BEEF-vdW on rescaled rev-vdW-DF2 geometries gives C in place of one Ti atom in the top plane of the Ti(0001) surface (C relaxes off the site) (remark: the same calculation in rev-vdW-DF2 missed its lab check on pure metals; magnetic, but relaxed without spin) a reaction energy for C substitution on the Ti site, consuming CH4(g) and producing 2 H2(g) and Ti(s) of 0.88 eV.
r2SCAN ΔSCF on HSE06 geometries predicts that an O atom (bonded to 3 Si at 1.69 to 1.78 Å; 4.2 Å from the defect's centre; 6.3 Å into the amorphous SiO2 from the other interface) at an O vacancy (charge +2; 3.0 Å into the amorphous SiO2 from the interface) in a stack of orthorhombic-phase (100) Hf0.5Zr0.5O2 on top of a-SiO2 (remark: atoms' shifts narrowly missed their lab check; one small model of the interface; the alloy is an ordered stand-in) has a change in the same atom's O 1s binding energy on introducing the defect of 3.29 eV.